With HSE06 hybrid DFT, we obtain for beryllium incorporated on the silicon sublattice in 3C-carborundum in F-43m (3C polytype, charge 0, spin 1, about C2v symmetry, nucleus: Si with 4 C at 1.87 to 1.90 Å, 1.87 Å from the atom with the most spin, mean of 4 alike) (remark: the isotropic part lacks core polarization) a principal ²⁹Si hyperfine value (smallest in size) of 11.3 MHz, a principal ²⁹Si hyperfine value (middle in size) of 12.6 MHz and a principal ²⁹Si hyperfine value (largest in size) of 13.3 MHz.

Calculations on the platinum-indium pair (Pt_Si–In_Si) in diamond cubic elemental silicon in Fd-3m (charge 0, spin 1/2, about Cs symmetry, nucleus: Si with 1 Pt at 2.34 Å and 3 Si at 2.34 to 2.35 Å, with the most spin) with HSE06 hybrid DFT (remark: the isotropic part lacks core polarization) yield a principal ²⁹Si hyperfine value (smallest in size) of -44.4 MHz, a principal ²⁹Si hyperfine value (middle in size) of -45.0 MHz and a principal ²⁹Si hyperfine value (largest in size) of -123 MHz.